Task: estimate the r2SCAN on HSE06 geometries result for a pair made of C incorporated on the O sublattice and Mg incorporated on the Hf sublattice (CO–MgHf) in m-hafnium oxide (0 charge state, total spin 1, O site with 3 bonds to Hf averaging 2.08 Å, approximate point group C1) (remark: the ground state is unsure).
Answer: total carbon spin population 1.23 electrons, total hafnium spin population 0.23 electrons, total magnesium spin population 0.02 electrons and total oxygen spin population 0.53 electrons

Task: estimate the PBEsol on HSE06 geometries result for the C–vacancy pair (CGe–VGe) in α-germanium (lattice parameters fixed at measured values, defect charge -1, total spin 1/2, approximate point group Cs) (remark: sensitive to the k-mesh).
Answer: total carbon spin population 0.34 electrons and total germanium spin population 0.66 electrons

Q: What does PBEsol on HSE06 geometries give for substitutional Nb (NbC) in carbon (space group Fd-3m) (net charge -1, total spin 1, approximate point group Td)?
A: The total carbon spin population is 0.88 electrons and the total niobium spin population is 1.12 electrons.